LaYO3 [P3m1], -1.2% biaxial strain in the (0001) plane; rev-vdW-DF2; elastic strain energy 3.677 meV atom⁻¹; ⟨σ∥⟩ (tension positive) -3.203 GPa
Al5GaP6 [P31m], -0.8% biaxial strain in the (0001) plane; GGA-PBE; elastic strain energy 1.567 meV atom⁻¹; ⟨σ∥⟩ (tension positive) -1.522 GPa
Li2PbGeS4 [I-4], -3% biaxial strain in the (001) plane; SevenNet-0 (machine-learned potential); elastic strain energy 3.893 meV atom⁻¹; ⟨σ∥⟩ (tension positive) -0.853 GPa
SiC [P3m1], -3% biaxial strain in the (10-10) plane; EDIP (force field); elastic strain energy 29.70 meV atom⁻¹; ⟨σ∥⟩ (tension positive) -15.77 GPa
Pb2ZrTiO6 [Pmm2], +1% biaxial strain in the (100) plane; GGA-PBEsol; elastic strain energy 1.403 meV atom⁻¹; ⟨σ∥⟩ (tension positive) 1.812 GPa
LiF [Fm-3m], -0.5% biaxial strain in the (001) plane; GGA-PBE; elastic strain energy 0.189 meV atom⁻¹; ⟨σ∥⟩ (tension positive) -0.571 GPa
ordered ZrSe1.5S1.5, free-standing 2D crystal, +2% biaxial strain in its plane; LDA; elastic strain energy 6.593 meV atom⁻¹; mean in-plane stress (σxx + σyy)/2 (negative in compression) 2.220 N/m
In3GaAs4 [Pmm2], +1% biaxial strain in the (001) plane; SevenNet-0 (machine-learned potential); elastic strain energy 1.110 meV atom⁻¹; ⟨σ∥⟩ (tension positive) 0.627 GPa
LaYAl2O6 [I-42m], +0.8% uniaxial strain along [100]; PET-OMat-S (machine-learned potential); elastic strain energy 0.602 meV atom⁻¹; uniaxial normal stress (compression negative) 2.197 GPa
Li2AgHF2 [P-3m1], -3% biaxial strain in the (0001) plane; PET-MAD-S 1.6 (machine-learned potential); elastic strain energy 8.042 meV atom⁻¹; ⟨σ∥⟩ (tension positive) -4.611 GPa
SnPtS4, sheet, +1% biaxial strain in its plane; GGA-PBE; elastic strain energy 2.016 meV atom⁻¹; mean in-plane stress (σxx + σyy)/2 (negative in compression) 0.946 N/m
Sr2ScNbO6 [I4/m], +3% uniaxial strain along [100]; r²SCAN; elastic strain energy 7.603 meV atom⁻¹; uniaxial normal stress (compression negative) 6.372 GPa
B3 AlP, -1% biaxial strain in the (110) plane; PET-OMat-S (machine-learned potential); elastic strain energy 2.180 meV atom⁻¹; ⟨σ∥⟩ (tension positive) -1.706 GPa
Cd2HgZnSe4 [Cm], +2% biaxial strain in the (001) plane, other dimensions held; Stillinger-Weber (force field); elastic strain energy 8.409 meV atom⁻¹; ⟨σ∥⟩ (tension positive) 2.471 GPa
ilmenite CdTiO3, +2% biaxial strain in the (0001) plane, other dimensions held; MACE-MPA-0 (machine-learned potential); elastic strain energy 11.30 meV atom⁻¹; ⟨σ∥⟩ (tension positive) 7.062 GPa
ordered Mg0.25Zn0.75O [Cm], -1.2% biaxial strain in the (100) plane; GGA-PBE (remark: doubtful: it includes the strain energy of another functional's geometry); elastic strain energy 8.053 meV atom⁻¹
ScInN2 [P3m1], -1.5% biaxial strain in the (0001) plane; GGA-PBEsol; elastic strain energy 4.673 meV atom⁻¹; ⟨σ∥⟩ (tension positive) -3.353 GPa
Ba2TiSnO6 [P4/mmm], +0.5% biaxial strain in the (001) plane; PET-OMat-S (machine-learned potential); elastic strain energy 0.602 meV atom⁻¹; ⟨σ∥⟩ (tension positive) 1.374 GPa
Sc4AlGaN6 [P4/nmm], +0.75% biaxial strain in the (100) plane; GGA-PBEsol; elastic strain energy 1.703 meV atom⁻¹; ⟨σ∥⟩ (tension positive) 3.623 GPa
CsCl-type RbCl, +1% biaxial strain in the (110) plane, other dimensions held; GGA-PBEsol; elastic strain energy 0.641 meV atom⁻¹; ⟨σ∥⟩ (tension positive) 0.449 GPa
WMo2Si6 [C222], -2.4% uniaxial strain along [001], other dimensions held; PET-OMAD-S+D3(BJ) (machine-learned potential); elastic strain energy 9.966 meV atom⁻¹; uniaxial normal stress (compression negative) -10.81 GPa
Y6AlC2Pb [P4/mmm], -1% biaxial strain in the (001) plane; GGA-PBE (remark: doubtful: it includes the strain energy of another functional's geometry); elastic strain energy 15.48 meV atom⁻¹
In2Al2N3As [Pm], +3.38% shear strain between [100] and [010]; r²SCAN; elastic strain energy 2.769 meV atom⁻¹; shearing stress (τ) 1.700 GPa
hexagonal GaP, +1.5% biaxial strain in the (0001) plane; PET-OMAD-S (machine-learned potential); elastic strain energy 4.936 meV atom⁻¹; ⟨σ∥⟩ (tension positive) 2.572 GPa